Relaxed structures from a DFT study of these cases:
- an O vacancy with added 2 H near the interface of amorphous Al2O3 on ZnO(11-20)
- an O vacancy near the interface of amorphous Al2O3 on ZnO(11-20)

They can include metastable forms and reference structures, such as a clean host or a free molecule. Learned potentials proposed many of the starting structures, and made any amorphous part.

A periodic cell (Al50H2O138Zn64), relaxed in r2SCAN:
254
Lattice="11.2082 0 0 0 10.4233 0 0 0 24.4161" pbc="T T T"
Zn 7.508 2.719 0.263
O 3.932 7.178 0.522
O 9.674 1.746 0.602
Zn 3.82 5.178 0.625
O 7.555 10.07 0.585
Zn 9.548 10.215 0.592
O 7.534 4.633 0.703
Zn 1.859 2.636 0.803
O 1.861 4.635 0.765
O 9.461 7.294 0.844
Zn 1.983 7.932 0.769
Zn 7.628 7.951 0.817
O 1.988 9.834 0.802
Zn 3.735 0.089 0.938
O 3.776 2.098 0.856
Zn 9.294 5.263 0.947
O 6.725 2.106 2.189
Zn 6.731 0.149 2.297
Zn 10.346 2.542 2.26
O 4.726 4.671 2.292
Zn 6.633 5.232 2.261
Zn 4.824 7.829 2.256
O 4.878 9.819 2.334
O 10.384 9.79 2.34
O 1.038 1.986 2.402
Zn 4.883 2.706 2.399
O 10.408 4.539 2.371
O 1.13 7.201 2.435
O 6.68 7.228 2.358
Zn 10.486 7.835 2.419
Zn 1.032 10.422 2.355
Zn 1.034 5.249 2.478
O 9.477 1.986 3.934
Zn 7.618 2.646 3.854
O 7.587 4.618 3.918
O 3.923 7.229 3.913
O 7.618 9.814 3.89
Zn 3.915 0.006 3.959
Zn 9.483 0.01 3.955
O 3.914 1.99 3.952
Zn 2.036 2.594 3.987
O 2.03 4.574 4.008
Zn 9.462 5.188 3.998
Zn 3.878 5.253 3.964
O 9.492 7.168 3.978
Zn 7.629 7.829 3.965
Zn 2.061 7.862 4.021
O 2.04 9.831 3.977
Zn 6.724 -0.001 5.538
O 6.724 1.98 5.51
Zn 10.441 2.587 5.544
O 1.106 1.974 5.606
Zn 4.859 2.61 5.567
O 4.83 4.59 5.559
O 10.443 4.563 5.584
Zn 1.096 5.199 5.629
Zn 6.702 5.215 5.554
O 1.124 7.18 5.618
O 6.72 7.191 5.594
Zn 4.859 7.816 5.555
Zn 10.46 7.806 5.558
O 4.858 9.791 5.556
O 10.445 9.785 5.557
Zn 1.101 10.421 5.595
Zn 7.668 2.572 7.136
O 7.653 4.55 7.147
O 7.668 9.762 7.137
O 9.536 1.943 7.18
O 3.932 1.96 7.176
Zn 2.062 2.585 7.215
O 2.052 4.562 7.226
Zn 3.915 5.191 7.196
Zn 9.525 5.167 7.225
O 9.532 7.144 7.154
O 3.95 7.169 7.188
Zn 2.085 7.797 7.222
Zn 7.67 7.785 7.215
O 2.061 9.773 7.187
Zn 3.928 10.404 7.173
Zn 9.53 10.389 7.2
Zn 10.532 7.783 8.706
O 6.764 1.915 8.77
Zn 10.489 2.529 8.796
Zn 4.903 2.564 8.777
O 4.851 4.545 8.811
O 10.477 4.502 8.821
Zn 6.722 5.17 8.759
Zn 4.898 7.777 8.81
O 4.881 9.752 8.763
O 10.485 9.757 8.809
Zn 1.138 10.393 8.813
Zn 6.757 10.355 8.78
O 1.163 1.948 8.854
Zn 1.125 5.154 8.863
O 1.186 7.138 8.855
O 6.761 7.143 8.858
O 9.609 7.061 10.248
O 7.671 4.501 10.322
O 7.723 9.663 10.333
O 3.991 1.934 10.39
O 9.591 1.867 10.434
Zn 7.725 2.526 10.366
Zn 3.921 5.145 10.435
Zn 2.162 7.752 10.445
O 2.073 9.716 10.385
Zn 3.929 10.37 10.367
Zn 2.127 2.562 10.467
O 2.038 4.553 10.498
Zn 9.553 5.088 10.467
O 4.028 7.122 10.456
Zn 7.754 7.691 10.481
Zn 9.576 10.3 10.492
Zn 10.551 7.723 11.868
O 4.931 9.702 11.927
O 6.779 1.791 12.004
Zn 10.62 2.403 12.019
Zn 6.814 5.062 12.021
Zn 6.816 10.187 12.021
O 1.298 1.82 12.117
Zn 4.89 2.486 12.063
O 10.454 4.401 12.122
O 4.9 4.509 12.083
Zn 4.986 7.704 12.114
O 10.543 9.667 12.139
Zn 1.225 10.273 12.112
Zn 1.107 5.104 12.216
O 1.241 7.161 12.194
O 6.871 7.025 12.295
H 9.357 6.946 12.601
O 8.02 4.028 13.079
O 8.044 9.29 13.183
O 2.645 9.422 13.206
O 9.308 1.474 13.414
O 3.717 1.6 13.36
Al 7.744 2.36 13.405
O 2.435 4.184 13.384
O 3.759 6.782 13.402
Al 4.147 10.312 13.502
Al 3.99 5.02 13.583
Al 8.083 7.549 13.643
Al 2.288 7.763 13.557
Al 2.167 2.406 13.727
Al 9.595 4.706 13.77
Al 9.579 9.953 13.831
O 0.542 2.839 14.349
O 0.121 5.505 14.331
H 8.749 5.995 14.279
O 5.481 9.952 14.499
O 11.079 0.189 14.613
O 9.793 8.187 14.656
O 6.785 1.945 14.813
O 4.892 4.188 14.836
Al 10.388 1.882 14.875
O 1.294 8.093 15.044
O 9.469 3.55 15.133
Al 11.09 7.035 15.121
Al 1.248 4.324 15.299
Al 6.787 0.197 15.379
O 7.442 7.482 15.38
O 8.569 10.32 15.539
O 2.414 0.334 15.744
O 2.7 5.53 15.698
Al 0.987 9.821 15.718
O 2.483 2.969 15.773
Al 6.15 3.203 15.921
Al 3.761 4.13 16.245
O 6.835 4.87 16.23
O 4.914 7.687 16.333
Al 8.935 7.845 16.282
Al 6.294 6.557 16.401
O 10.285 6.716 16.644
O 10.185 1.749 16.653
Al 9.946 3.499 16.837
Al 3.151 1.488 16.863
O 4.64 2.658 16.909
O 0.304 4.372 16.857
Al 3.412 6.719 16.989
O 6.33 0.05 17.072
Al 9.437 0.154 17.121
O 11.07 9.666 17.195
O 7.265 2.75 17.334
O 4.498 5.337 17.471
Al 4.998 9.109 17.626
O 1.703 6.809 17.735
O 8.708 8.793 17.733
O 3.923 0.06 17.872
Al 7.392 4.587 17.899
Al 0.146 5.911 17.98
O 7.167 6.579 18.001
Al 6.996 1.264 18.217
O 9.161 4.424 18.157
O 2.128 1.601 18.444
O 3.856 7.877 18.428
O 8.646 0.746 18.633
O 2.749 4.149 18.905
Al 7.556 8.075 18.888
Al 11.075 9.012 18.87
Al 4.477 4.487 19.045
Al 1.298 3.047 19.128
O 10.664 7.293 19.145
Al 2.807 0.139 19.206
O 6.238 4.169 19.226
Al 2.334 7.649 19.157
O 6.113 9.088 19.152
O 1.606 9.243 19.314
O 10.835 2.387 19.37
O 0.354 4.746 19.397
Al 9.939 3.953 19.757
O 6.257 1.479 19.909
Al 9.655 1.263 20.097
O 10.365 9.949 20.201
O 8.619 2.778 20.328
Al 5.703 10.258 20.442
Al 6.943 3.137 20.516
O 2.158 6.64 20.503
O 8.129 7.719 20.51
Al 2.312 4.806 20.692
Al 9.778 6.952 20.661
O 3.897 10.309 20.667
O 4.176 4.73 20.797
O 1.73 3.046 20.9
O 9.454 5.226 20.926
O 6.857 4.383 21.81
O 11.015 7.625 21.782
O 6.627 9.659 21.834
O 1.366 0.167 22.042
O 10.127 1.184 21.983
Al 10.862 9.936 21.965
Al 5.269 5.086 22.115
Al 7.086 7.788 22.12
Al 1.627 1.971 22.229
O 5.44 6.847 22.151
Al 1.589 7.095 22.158
Al 3.123 10.117 22.348
O 1.822 5.274 22.387
Al 8.622 4.94 22.522
O 2.916 8.277 22.546
O 3.284 1.585 22.736
O 8.46 6.791 22.797
O 8.76 3.299 23.128
Al 10.103 2.275 23.385
Al 4.566 7.93 23.412
O 10.151 9.226 23.445
O 0.66 2.777 23.521
O 4.613 4.18 23.515
O 6.111 1.583 23.632
O 10.287 5.32 23.607
Al 10.211 7.363 23.559
O 4.504 9.817 23.577
Al 6.35 10.173 23.602
Al 4.542 2.404 23.678
Al 0.829 5.083 23.79
O 6.378 8.258 23.81
O 0.861 6.992 23.93

A periodic cell (Al50H2O138Zn64), relaxed in r2SCAN:
254
Lattice="11.2082 0 0 0 10.4233 0 0 0 24.4161" pbc="T T T"
Zn 7.512 2.727 0.254
O 3.935 7.183 0.519
O 9.693 1.752 0.596
Zn 3.822 5.183 0.621
O 7.562 10.077 0.581
Zn 9.556 10.222 0.598
O 7.542 4.643 0.687
O 3.78 2.1 0.848
Zn 1.863 2.639 0.799
O 1.863 4.637 0.759
O 9.467 7.301 0.848
Zn 1.983 7.932 0.775
Zn 7.632 7.957 0.812
O 1.991 9.833 0.81
Zn 3.737 0.092 0.934
Zn 9.301 5.269 0.952
O 6.728 2.11 2.179
Zn 6.636 5.232 2.249
Zn 6.733 0.153 2.292
Zn 10.35 2.541 2.263
O 4.729 4.671 2.286
O 6.681 7.229 2.349
Zn 4.825 7.83 2.258
O 4.879 9.82 2.333
O 10.384 9.79 2.349
O 1.043 1.986 2.398
Zn 4.884 2.705 2.396
O 10.409 4.539 2.374
O 1.127 7.2 2.439
Zn 10.482 7.835 2.437
Zn 1.033 10.42 2.361
Zn 1.038 5.248 2.474
Zn 7.62 2.644 3.846
O 3.913 1.985 3.946
O 9.479 1.981 3.934
O 7.59 4.616 3.905
O 3.918 7.227 3.911
O 7.617 9.812 3.884
Zn 3.911 0 3.958
Zn 9.484 0.003 3.969
Zn 2.035 2.589 3.99
O 2.03 4.569 4.006
Zn 9.464 5.187 4.003
Zn 3.878 5.25 3.959
O 9.494 7.168 4.004
Zn 7.629 7.827 3.957
Zn 2.053 7.855 4.032
O 2.035 9.825 3.986
O 6.72 1.975 5.496
Zn 10.439 2.577 5.548
Zn 6.701 5.207 5.541
Zn 6.716 10.418 5.528
O 1.103 1.963 5.608
Zn 4.854 2.604 5.564
O 4.828 4.584 5.555
O 10.443 4.555 5.588
Zn 1.098 5.19 5.63
O 1.116 7.169 5.628
O 6.712 7.183 5.577
Zn 4.849 7.809 5.56
Zn 10.451 7.792 5.605
O 4.85 9.785 5.558
O 10.437 9.772 5.574
Zn 1.093 10.409 5.603
Zn 7.667 2.56 7.121
O 7.658 4.537 7.128
O 7.659 9.754 7.125
O 9.533 1.923 7.181
O 3.927 1.95 7.17
Zn 2.057 2.567 7.223
O 2.056 4.544 7.222
Zn 3.916 5.185 7.194
Zn 9.527 5.155 7.229
O 9.533 7.135 7.22
O 3.932 7.163 7.189
Zn 2.062 7.782 7.246
Zn 7.667 7.778 7.188
O 2.046 9.759 7.201
Zn 3.912 10.394 7.174
Zn 9.526 10.366 7.226
O 6.746 1.906 8.748
Zn 6.734 5.163 8.743
Zn 10.489 2.509 8.793
Zn 4.887 2.565 8.775
O 4.86 4.548 8.807
O 10.484 4.486 8.821
O 6.741 7.136 8.811
Zn 10.501 7.732 8.825
Zn 4.873 7.77 8.818
O 4.854 9.744 8.771
O 10.469 9.71 8.835
Zn 6.726 10.348 8.751
Zn 1.116 10.37 8.825
O 1.161 1.928 8.864
Zn 1.138 5.124 8.865
O 1.161 7.107 8.872
Zn 7.743 2.497 10.321
O 7.704 4.461 10.284
O 7.709 9.692 10.314
O 9.594 1.809 10.415
O 3.979 1.927 10.382
Zn 3.94 5.154 10.435
O 9.588 7.033 10.416
Zn 7.732 7.716 10.414
O 2.026 9.698 10.412
Zn 3.882 10.359 10.373
Zn 2.111 2.526 10.498
O 2.072 4.524 10.487
Zn 9.573 5.046 10.479
O 3.979 7.14 10.462
Zn 2.084 7.731 10.486
Zn 9.586 10.237 10.53
O 4.935 9.784 11.924
Zn 6.81 10.322 11.948
O 6.812 1.905 12.019
Zn 10.621 2.332 11.998
Zn 6.837 5.067 11.953
O 1.28 1.741 12.142
Zn 4.88 2.474 12.051
O 10.565 4.319 12.074
O 4.927 4.49 12.07
O 6.902 7.008 12.066
Zn 10.349 7.538 12.149
Zn 4.874 7.714 12.136
Zn 1.143 10.188 12.149
Zn 1.193 5.099 12.2
O 1.125 7.157 12.223
O 10.441 9.539 12.21
O 8.076 4.196 13.126
H 9.431 6.422 13.101
O 7.918 9.33 13.215
O 2.658 9.382 13.192
O 3.561 6.647 13.313
O 9.295 1.542 13.401
O 3.711 1.605 13.356
Al 7.781 2.501 13.419
O 2.441 4.114 13.384
Al 4.139 10.322 13.502
Al 3.983 4.96 13.553
Al 2.227 7.738 13.552
Al 2.147 2.354 13.747
Al 9.75 4.752 13.669
Al 7.064 7.867 13.663
H 5.461 7.88 13.784
Al 9.526 9.867 13.893
O 0.551 2.833 14.391
O 0.173 5.516 14.384
O 11.047 0.201 14.596
O 5.454 10.099 14.571
O 9.902 8.229 14.746
O 6.822 2.052 14.816
Al 10.368 1.895 14.853
O 4.901 4.239 14.862
O 9.506 3.67 15.104
O 1.351 8.11 15.097
Al 11.154 7.052 15.194
Al 1.264 4.305 15.341
O 7.456 7.302 15.323
Al 6.781 0.336 15.405
O 8.536 10.35 15.51
O 2.38 0.391 15.697
Al 0.965 9.848 15.709
O 2.507 2.981 15.802
O 2.686 5.531 15.756
Al 6.157 3.236 15.962
Al 8.929 7.774 16.214
Al 3.768 4.158 16.268
O 6.868 4.856 16.269
O 4.941 7.719 16.337
Al 6.241 6.499 16.462
O 10.111 1.773 16.619
O 10.269 6.651 16.653
Al 3.152 1.509 16.845
Al 9.943 3.529 16.817
O 4.657 2.694 16.935
O 0.332 4.339 16.912
Al 3.4 6.75 16.988
O 6.344 0.108 17.094
Al 9.416 0.137 17.099
O 11.07 9.7 17.207
O 7.294 2.756 17.367
O 4.556 5.396 17.465
O 8.668 8.773 17.637
Al 5.012 9.137 17.612
O 1.688 6.834 17.748
O 3.911 0.069 17.83
Al 7.423 4.587 17.935
Al 0.144 5.909 18.006
O 7.17 6.571 18.021
O 9.192 4.442 18.172
Al 7.028 1.279 18.253
O 2.14 1.616 18.429
O 3.853 7.904 18.415
O 8.667 0.715 18.642
O 2.769 4.179 18.859
Al 7.57 8.085 18.864
Al 11.096 9.031 18.873
Al 4.496 4.51 19.039
Al 1.313 3.066 19.096
O 10.655 7.314 19.142
O 6.123 9.102 19.138
Al 2.821 0.157 19.189
O 6.25 4.175 19.244
Al 2.342 7.673 19.162
O 1.618 9.266 19.316
O 10.852 2.399 19.366
O 0.384 4.766 19.439
Al 9.958 3.958 19.769
O 6.275 1.486 19.931
Al 9.677 1.266 20.093
O 10.382 9.954 20.207
O 8.63 2.78 20.319
Al 5.715 10.26 20.441
Al 6.956 3.142 20.536
O 2.169 6.663 20.503
O 8.133 7.74 20.496
Al 2.298 4.825 20.668
Al 9.775 6.968 20.666
O 3.908 10.318 20.651
O 4.172 4.75 20.784
O 1.765 3.05 20.868
O 9.455 5.236 20.927
O 6.86 4.393 21.819
O 11.021 7.635 21.782
O 6.634 9.663 21.832
O 1.376 0.181 22.039
O 10.138 1.191 21.98
Al 10.876 9.944 21.97
Al 5.265 5.097 22.106
O 5.444 6.857 22.145
Al 7.09 7.798 22.113
Al 1.643 1.989 22.209
Al 1.593 7.104 22.159
Al 3.132 10.128 22.337
O 1.813 5.279 22.37
Al 8.629 4.952 22.529
O 2.921 8.288 22.543
O 3.296 1.594 22.723
O 8.47 6.808 22.786
O 8.768 3.302 23.118
Al 10.114 2.282 23.38
Al 4.569 7.939 23.41
O 0.67 2.799 23.5
O 4.611 4.188 23.506
O 10.166 9.235 23.452
O 6.118 1.591 23.624
O 10.287 5.328 23.608
Al 10.221 7.372 23.563
O 4.51 9.827 23.572
Al 6.356 10.18 23.6
Al 4.548 2.412 23.672
Al 0.831 5.077 23.778
O 6.382 8.264 23.808
O 0.868 6.992 23.928

A periodic cell (Al50H2O138Zn64, charge +2), relaxed in r2SCAN:
254
Lattice="11.2082 0 0 0 10.4233 0 0 0 24.4161" pbc="T T T"
Zn 7.555 2.7 0.264
O 3.939 7.173 0.528
O 9.666 1.748 0.576
Zn 3.828 5.173 0.639
O 7.576 10.068 0.615
Zn 9.565 10.212 0.592
O 7.564 4.613 0.694
Zn 1.873 2.628 0.792
O 1.873 4.627 0.778
Zn 1.993 7.924 0.797
O 1.998 9.828 0.774
O 3.788 2.087 0.854
O 9.476 7.289 0.852
Zn 7.645 7.957 0.866
Zn 3.741 0.082 0.957
Zn 9.313 5.264 0.951
O 6.721 2.091 2.175
Zn 10.34 2.53 2.243
Zn 6.644 5.205 2.248
Zn 6.728 0.14 2.316
O 4.733 4.657 2.301
Zn 4.827 7.805 2.274
O 4.882 9.794 2.341
O 10.389 9.77 2.335
Zn 1.034 10.401 2.332
O 1.027 1.964 2.366
Zn 4.886 2.693 2.401
O 10.408 4.525 2.38
O 1.123 7.182 2.44
O 6.68 7.199 2.372
Zn 1.033 5.232 2.487
Zn 10.479 7.818 2.452
Zn 7.604 2.628 3.838
O 3.896 1.962 3.935
O 9.455 1.956 3.899
Zn 2.024 2.57 3.941
O 7.576 4.596 3.926
O 3.906 7.202 3.923
O 7.611 9.78 3.895
Zn 9.473 10.405 3.941
O 2.022 4.548 4.019
Zn 3.87 5.228 3.966
Zn 9.449 5.167 3.997
O 9.481 7.145 4.015
Zn 2.043 7.832 4.033
Zn 7.615 7.798 3.983
O 2.029 9.798 3.961
Zn 3.899 10.402 3.951
O 1.064 1.933 5.534
O 6.686 1.951 5.48
Zn 4.828 2.583 5.546
Zn 10.41 2.559 5.497
Zn 6.676 5.184 5.55
Zn 6.695 10.396 5.516
O 10.416 4.535 5.6
O 4.804 4.562 5.579
Zn 1.07 5.169 5.622
O 1.087 7.143 5.627
O 6.694 7.159 5.613
Zn 4.832 7.787 5.561
Zn 10.424 7.767 5.616
O 10.423 9.742 5.55
O 4.833 9.76 5.555
Zn 1.074 10.382 5.563
O 9.482 1.91 7.119
Zn 7.625 2.546 7.09
Zn 2.015 2.573 7.104
O 7.636 9.736 7.125
Zn 3.875 10.376 7.141
O 3.874 1.933 7.153
O 2.012 4.543 7.247
O 7.619 4.523 7.165
Zn 9.488 5.137 7.218
Zn 3.879 5.165 7.197
O 3.905 7.141 7.202
Zn 2.031 7.747 7.223
Zn 7.646 7.766 7.21
O 2.022 9.719 7.172
Zn 9.498 10.358 7.162
O 9.507 7.113 7.256
O 1.056 1.892 8.69
O 6.672 1.905 8.711
Zn 10.412 2.544 8.71
Zn 4.836 2.575 8.726
O 4.83 9.719 8.743
Zn 6.693 10.352 8.719
O 4.81 4.546 8.843
Zn 6.684 5.152 8.755
Zn 4.88 7.749 8.787
O 10.432 9.668 8.781
Zn 1.063 10.344 8.754
O 10.429 4.518 8.863
Zn 1.101 5.111 8.894
O 1.128 7.1 8.903
O 6.741 7.121 8.872
Zn 10.454 7.697 8.852
O 9.373 1.843 10.245
Zn 2.11 2.436 10.208
Zn 7.558 2.576 10.298
Zn 2.195 7.821 10.338
O 7.635 9.64 10.297
Zn 3.908 10.373 10.319
O 3.973 1.926 10.383
O 7.616 4.545 10.376
O 2.032 9.751 10.377
Zn 9.473 10.296 10.353
O 2.042 4.453 10.505
Zn 9.524 5.049 10.515
Zn 3.882 5.138 10.467
O 3.999 7.121 10.471
Zn 7.675 7.683 10.485
O 9.578 7.066 10.581
O 1.058 1.917 11.798
Zn 10.351 2.199 11.839
O 4.889 9.726 11.907
Zn 6.766 10.264 11.932
O 6.681 1.855 11.987
Zn 10.464 7.923 12.035
O 10.459 9.862 12.049
Zn 4.756 2.563 12.072
O 10.424 4.228 12.107
Zn 6.764 5.103 12.07
Zn 4.952 7.727 12.101
Zn 1.197 10.42 12.067
Zn 1.173 3.944 12.221
O 4.833 4.567 12.173
H 1.117 6.369 12.324
O 6.835 7.083 12.325
O 1.219 7.333 12.27
O 7.931 4.082 13.194
O 7.916 9.387 13.2
O 2.592 9.538 13.242
H 8.934 6.205 13.315
O 9.232 1.527 13.408
O 3.674 1.628 13.422
Al 7.649 2.394 13.385
O 3.734 6.862 13.445
Al 4.164 10.344 13.455
O 2.449 4.189 13.634
Al 9.612 4.711 13.664
Al 3.968 5.093 13.701
Al 7.969 7.658 13.684
Al 2.325 7.888 13.667
Al 9.519 10.016 13.775
O 9.862 8.123 14.034
O 0.103 5.599 14.265
Al 2.323 2.162 14.442
O 0.652 2.788 14.388
O 5.418 9.947 14.533
O 11.047 0.215 14.554
O 6.732 1.925 14.798
Al 10.386 1.932 14.812
O 4.929 4.264 14.943
Al 10.997 7.149 15.016
O 9.558 3.64 15.086
O 1.255 8.192 15.087
Al 1.316 4.474 15.191
Al 6.794 0.167 15.347
O 7.546 7.276 15.377
O 8.589 10.308 15.503
O 2.317 0.667 15.639
O 2.806 5.632 15.737
Al 0.968 9.934 15.697
Al 6.137 3.171 15.927
O 2.512 3.087 15.995
O 4.961 7.719 16.347
Al 3.806 4.232 16.384
O 6.901 4.799 16.388
Al 6.231 6.456 16.5
O 10.209 1.792 16.595
O 10.263 6.792 16.559
Al 10.107 3.554 16.767
O 0.379 4.518 16.758
Al 8.669 7.467 16.763
Al 3.2 1.566 17.014
O 4.675 2.71 16.991
Al 3.463 6.809 17.027
Al 9.479 0.163 17.079
O 6.348 10.399 17.055
O 11.159 9.761 17.185
O 7.258 2.552 17.292
O 4.644 5.458 17.521
Al 5.041 9.134 17.632
O 1.766 6.88 17.746
O 3.858 0.029 17.797
O 8.859 8.871 17.807
Al 7.501 4.183 17.911
O 7.335 6.896 17.89
Al 0.238 5.956 17.953
O 9.233 4.365 18.098
Al 7.015 1.13 18.274
O 2.194 1.626 18.533
O 3.92 7.921 18.482
O 8.701 0.75 18.625
Al 11.077 9.025 18.835
O 2.861 4.186 18.874
Al 7.628 8.305 18.99
Al 4.585 4.525 19.083
O 10.682 7.283 19.1
Al 2.826 0.118 19.241
Al 1.373 3.097 19.177
O 6.335 4.142 19.234
Al 2.383 7.676 19.203
O 6.147 9.232 19.195
O 0.403 4.744 19.311
O 1.616 9.245 19.323
O 10.92 2.39 19.402
Al 10.009 3.957 19.739
O 6.298 1.491 19.957
Al 9.716 1.267 20.098
O 10.392 9.942 20.189
O 8.664 2.797 20.268
O 2.198 6.633 20.517
O 8.177 7.768 20.543
Al 5.715 10.31 20.55
Al 7.006 3.128 20.589
Al 9.82 6.967 20.66
O 3.917 10.318 20.679
Al 2.441 4.836 20.765
O 4.276 4.751 20.816
O 1.82 3.113 20.921
O 9.516 5.235 20.9
O 6.915 4.411 21.821
O 11.063 7.648 21.763
O 6.671 9.667 21.879
O 1.393 0.19 22.021
O 10.145 1.177 21.962
Al 10.892 9.929 21.957
Al 1.669 1.992 22.225
Al 5.338 5.103 22.172
O 5.479 6.863 22.168
Al 1.62 7.113 22.183
Al 7.124 7.798 22.173
O 1.906 5.301 22.431
Al 3.136 10.128 22.382
Al 8.695 4.949 22.523
O 2.945 8.291 22.544
O 3.319 1.591 22.732
O 8.511 6.793 22.79
O 8.793 3.291 23.076
Al 10.128 2.268 23.366
Al 4.589 7.937 23.436
O 10.173 9.229 23.439
O 0.681 2.78 23.5
O 4.65 4.179 23.531
O 6.144 1.584 23.621
O 10.318 5.315 23.6
Al 10.234 7.375 23.573
O 4.532 9.822 23.589
Al 6.377 10.175 23.645
Al 4.574 2.402 23.693
Al 0.86 5.093 23.801
O 6.404 8.254 23.846
O 0.873 7.002 23.932
